Simulation summary

adsorbate-free Mo(110), Mo atom (in Cl3Mo; bonded to 3 Cl, and to 3 Mo of the surface) of the adsorbed product of the step MoCl4* → MoCl3* + Cl* (earlier: MoCl5 dissociates at its bond to Cl), at a coverage of 0.89/nm² by PBEsol ΔSCF on r2SCAN+rVV10 geometries (remark: its lab check passed, but had no case like this; the product may have lower forms; less sure for a transition metal in a compound) → Mo 3d5/2 BE (vs. EF, one-point calibration to experiment) 227.64 eV, Mo 3d5/2 binding energy shift relative to the substrate peak -0.26 eV